First-principles data

When GaMe3 adsorbed on bare θ-TaN(0001), ending in Ta (molecularly adsorbed at 1.12 per nm²) is calculated with r²SCAN+rVV10 (remark: the surface is metastable, as it has a lower form; at best metastable, as a reacted form is lower in r2SCAN+rVV10), the shortest Ga(adsorbate)-Ta(surface) bond length is 2.74 Å, the shortest C(adsorbate)-Ta(surface) bond length is 2.38 Å, the shortest H(adsorbate)-Ta(surface) bond length is 2.08 Å, the maximum change in Ga–C bond length upon adsorption is 0.191 Å and the maximum change in C–H bond length upon adsorption is 0.072 Å.